When Hhfac adsorbed on Ir(100) (Hhfac: hexafluoroacetylacetone (enol)) is calculated with RPBE//rev-vdW-DF2 (remark: the same calculation in rev-vdW-DF2 missed its lab check), the binding energy to the surface (negative if bound) is -0.41 eV and the E_form using H₂O, CH₄, HF and H₂ gases as references is 10.92 eV.

When CF₂ on clean Si(111)-(2×2) with adatoms and rest atoms (intact molecule, surface coverage 0.65 nm^-2) is calculated with HSE06-D3//r2SCAN+rVV10 (remark: the same calculation in r2SCAN+rVV10 missed its lab check; the gap nearly closes, so it's sensitive to the cell and method; at best metastable, as a reacted form is lower in r2SCAN+rVV10), the ΔE_ads (negative means binding) is -1.87 eV.